First-principles data

Measurements on InSb (phase not stated) find an electron affinity of 4.59 eV (77 K). GGA-PBE predicts that wurtzite InSb(11-20) surface (7.0 Å film) has an E_vac − E_CBM of 4.15 eV.

vdW-DF2 gives the (11-20) surface of CsNiCl3 in P63/mmc (14.2 Å film) a net magnetic moment μ of 0.40 μ_B/atom.